Simulation summary

We ran LDA on Cd$_3$BeSe$_4$ (space group I$\bar{4}$2m, #121) and found that its calculated band gap is 0.86 eV.
We ran rMS-RPBEl on Al$_2$In$_3$NP$_4$ (space group Imm2, #44) and found that its direction-averaged hole mass m$_h$ (harmonic mean) is 0.411 m0.
We ran r2SCAN on Cu$_4$As (space group I4/m, #87) (+1.2% uniaxial strain parallel to [110]) and found that its softest optical mode frequency at q = 0 (negative if unstable) is 111.4 cm⁻¹.
We ran HSE06 on NbCoCuAl (space group F-43m) and found that its calculated band gap is 0.49 eV.
When AlCu$_2$Ir (space group P2/m, #10) is calculated with PET-OMAD-S (machine-learned potential), the Voigt–Reuss–Hill shear modulus is 75.56 GPa, the Young's modulus (Voigt–Reuss–Hill average) is 199.5 GPa, the Poisson's ratio (Voigt–Reuss–Hill average) is 0.320, the aggregate compressional wave velocity V$_P$ is 5.020 km s⁻¹, the transverse sound velocity v$_t$ of the polycrystalline aggregate is 2.582 km s⁻¹ and the Θ$_D$ (elastic) is 369.1 K.
When Al$_6$Cu$_2$Pt$_3$Ru (space group I4mm, #107) is calculated with HISS, the calculated band gap is 0.00 eV.
We ran PBEsol on ZrHfGe$_2$As$_2$ (space group P4mm, #99) and found that its ΔH$_f$ is -0.77 eV per atom.
We ran MACE-MPA-0 (machine-learned potential) on GeSi$_6$C (space group P$\bar{4}$2m, #111) and found that its volume per atom is 17.7 Å³ per atom.